DFT results

Ba3CaSbTe2Cl (space group Immm) by HISS+SOC (remark: doubtful: it includes the strain energy of another functional's geometry) → mixing enthalpy with respect to I4/mmm Ba4SbTe2Cl and I4/mmm Ca4SbTe2Cl 38.10 meV/atom